DFT results

Within r2SCAN, CeNiAs2 in P4/nmm is found to have a largest atomic moment of 0.76 μB, a magnetisation of 0.01 T and a size of the spin polarisation at Fermi level of 4 %.

Within HSE06, LiBe(CO3)F in Cc is found to have a theoretical least direct gap of 8.36 eV, a density of 2.05 g/cm³ and an energy above competing phases of 42 meV/atom.